Calculated properties

We ran RPBE//r2SCAN+rVV10 on the reaction Zr(C2H5)3* + F* + Zn(C2H5)2(g) → Zr(C2H5)4* + ZnF(C2H5)(g) at a top Zr atom (originally bonded to 6 F) on amorphous ZrF4 (a-ZrF4) (1.39 nm² cell) (remark: not checked against measurements; one site of one small amorphous model) and found that its reaction energy of the ligand's uptake is 2.06 eV. We ran ωB97M-V//r2SCAN+rVV10 on the reaction Ga* + F* + Zn(C2H5)2(g) → Ga(C2H5)* + ZnF(C2H5)(g) at a top Ga atom (originally bonded to 6 F) on sixfold-coordinated site on GaF3(01-12) (2.01 nm² cell) (remark: not checked against measurements; a state may be metastable) and found that its reaction energy of the ligand's uptake is -0.56 eV. When the reaction Zr(acnac)2* + Hacnac(g) → Zr(acnac)3* + H* (on O) (acnac = 4-iminopent-2-en-2-olate) at a top Zr atom (originally bonded to 6 O) on clean (-111) facet of m-ZrO2 (1.33 nm² cell) is calculated with r2SCAN+rVV10 (remark: not checked against measurements; a state may be metastable; crowded by its periodic images; the last uptake includes an O atom's return to its site), the reaction energy of the ligand's uptake is -0.82 eV.